{"formula": "Mg3AgAu", "sg": "Pm-3m, no. 221", "xc": "DFT (r2SCAN)", "formation energy per atom [eV per atom]": -0.34}
{"formula": "CuNiF4", "sg": "Cmmm, no. 65", "xc": "r²SCAN+U", "formation energy per atom [eV per atom]": -2.08}
{"formula": "C13H15O4P", "sg": "P2_1, no. 4", "xc": "r²SCAN+rVV10", "formation energy per atom [eV per atom]": -0.38}
{"formula": "La2(CN2)3", "sg": "R-3c, no. 167", "xc": "DFT (r2SCAN)", "formation energy per atom [eV per atom]": -0.88, "experiment": "La2(CN2)3 (phase not stated): formation enthalpy = -229 kcal/mol (298 K)"}